Calculations on orthorhombic InLa2N [Cmcm] with DFT-PBEsol yield a mean atomic volume of 23 Å^3/atom.
With DFT-HSE06, we obtain for α-Al2O3 [R-3c] a maximum directional lattice thermal conductivity κ_lat at T = 300 K (BTE with HSE06 force constants) of 38.11 W m⁻¹ K⁻¹.
With DFT-r2SCAN, we obtain for tetragonal As2RbRh2 [I4/mmm] a net spin moment of 0.0 μB per atom.
With DFT-r2SCAN, we obtain for MgZn4S5 [I-4] a mean atomic volume of 20 Å^3/atom.
With r²SCAN+rVV10, we obtain for tetragonal CoMg2Sc2 [I4/mmm] a net spin moment of 0.0 μB per atom.
Calculations on a (10-11)-oriented hexagonal GaNi3Ta2 surface [P63/mmc] with DFT-r2SCAN yield a vacuum work function of 4.0 eV.
Calculations on K4TeO4 [P-1] with DFT-r2SCAN yield a calculated bandgap of 2.3 eV.
Calculations on rhombohedral CdInPS [R3m] with HSE06+D3 yield a net spin moment of 0.0 μB per atom.
Calculations on orthorhombic Mg2OSe [Pmmn] with DFT-HSE06 yield a calculated bandgap of 3.6 eV.
With DFT-r2SCAN, we obtain for Zn3TeS2 [Cc] a net spin moment of 0.0 μB per atom.
With DFT-r2SCAN, we obtain for the (111) surface of Nb4NiSi [P4/mcc] (no spin) a vacuum work function of 4.1 eV.
With DFT-r2SCAN, we obtain for TiFeCoAl [F-43m] a κ_lat along the a axis at 300 K from the phonon Boltzmann equation in r2SCAN of 71.99 W m⁻¹ K⁻¹, a lattice contribution to the thermal conductivity along b at 300 K (Boltzmann transport, r2SCAN meta-GGA) of 71.99 W m⁻¹ K⁻¹, a r2SCAN BTE lattice thermal conductivity along c at 300 K of 71.99 W m⁻¹ K⁻¹, a phonon mean free path at 50% cumulative lattice thermal conductivity at 300 K (BTE, r2SCAN) of 61.1 nm, an isotopically pure average lattice thermal conductivity at 300 K (r2SCAN, BTE) of 83.25 W m⁻¹ K⁻¹ and a 4-phonon to total scattering rate ratio for heat-carrying modes (phonon BTE, r2SCAN, 300 K) of 6.0 %.
Calculations on rhombohedral InIrO6Sr3 [R-3c] (gap: HSE06, wavelength: 285, period: 100, width: 30, height: 150) with Meep, on r²SCAN with the gap of HSE06 yield an extinction ratio of the wire grid at 285 nm of 7.9 dB and a wire-grid transmittance T at λ = 285 nm of 77 %.
Calculations on LiLa3MnO7 [P21/m] with DFT-HSE06 yield a calculated bandgap of 4.3 eV.
With DFT-r2SCAN, we obtain for the (131) surface of MnPd6Zn5 [Cmmm] a vacuum work function of 4.2 eV.
With DFT-PBEsol, we obtain for Zr2CN [R-3m] a logarithmic average phonon frequency ω_log of 39.4 meV, an intrinsic London penetration depth of 37 nm, a coherence length ξ of the defect-free superconductor of 570 nm, a relative width of the superconducting gap distribution on the Fermi surface of 30 % and an electron–phonon coupling constant times mean square phonon energy of 1038 meV².
Calculations on La4Te3S [R-3m] with r²SCAN+rVV10 yield a ρ of 6.40 g/cm3, a decomposition energy (negative if stable) of 16 meV atom⁻¹, an E_coh of 5.42 eV per atom and a D(EF) of 0.55 per eV per atom.
When FeNb3S6 (P6322) is measured, the ordered moment is 3.8 μB (for Fe, 4.2 K). With DFT-r2SCAN, we obtain for FeNb3S6 [P6322] a largest local moment of 3.26 μB, a saturation magnetisation μ_0M_s of 0.00 T, a modulus of the electron spin polarization P(EF) of 0.00 % and a ferromagnetic stabilization energy relative to the lowest competing magnetic order of -7 meV per magnetic atom.
Calculations on podlesnoite (BaC2Ca2F2O6) with DFT-HSE06 (remark: without LO-TO splitting) yield a highest phonon wavenumber at q = 0 (without LO–TO splitting) of 1626 1/cm.
With DFT-HSE06, we obtain for LiP [P21/c] a calculated min. direct gap of 1.79 eV.
Calculations on trigonal LaMnO6Sb [P312] with r²SCAN+U yield a net spin moment of 0.0 μB per atom.
With HSE06 with spin-orbit coupling where it matters, over all directions, we obtain for Ba3Ge2As4 [P21/c] a CBM effective mass of 0.72 m0.
Calculations on a (103)-oriented tetragonal SbTe3 surface [P4/mmm] with r²SCAN+rVV10 yield a vacuum work function of 4.7 eV.
With r²SCAN+rVV10, we obtain for monoclinic Bi2CaO4 [C2/m] a compression modulus of 56 GPa.
With DFT-HSE06, we obtain for orthorhombic Ba2CuO3 [Immm] a calculated min. direct gap of 3.10 eV.
As measured, S4SiTl4 (phase not stated) has a band gap of 2.2 eV. Calculations on monoclinic S4SiTl4 [P21/c] with DFT-HSE06 yield a calculated bandgap of 2.6 eV.
With DFT-r2SCAN, we obtain for NaInO2 [R-3m] a calculated Kane energy at the minimum direct band gap of 0.00 eV.
Calculations on the (110) surface of Nd3AlSe6 [Cmc21] with r²SCAN+rVV10 yield a surface formation energy of 0.7 J m-2.
With DFT-r2SCAN, we obtain for Ta2Pt3Se8 [Pbam] a net spin moment of 0.0 μB per atom.
With DFT-r2SCAN, we obtain for orthorhombic LaNb8O14 [Pbam] a G-modulus of 106 GPa and a Young's modulus of 271 GPa.
Calculations on hexagonal B2LaPt6 [P6/mmm] with Eliashberg theory (on r²SCAN's linear response, with PBEsol's spin-orbit correction) yield a linear specific heat coefficient γel (r2SCAN, incl. any SOC correction) of 8.18 mJ/(mol K²), a Tc (anisotropic Eliashberg, r2SCAN, any SOC correction included) of 0.0 K, an EPC constant λ (r2SCAN, SOC-corrected where applicable) of 0.23, a superconducting critical temperature Tc (isotropic Migdal–Eliashberg, r2SCAN, with any spin–orbit coupling correction) of 0.0 K, an electron–phonon coupling constant times mean square phonon energy of 170.4 meV² and a logarithmic moment ω_log of the Eliashberg spectral function at the r2SCAN level, after any spin-orbit correction of 13.0 meV.
Calculations on monoclinic Cl2H8N4Zn [C2/m] with r²SCAN+rVV10 yield a formation enthalpy of -0.5 eV per atom.